Calculated properties

Task: estimate the MS-B86bl result for Sn4Se3S2 (Cm) (remark: doubtful: it includes the strain energy of another functional's geometry).
Answer: energy relative to the composition-weighted average of Sn$_4$S$_5$ and Sn$_4$Se$_5$ in their I4/m forms 2.038 meV per atom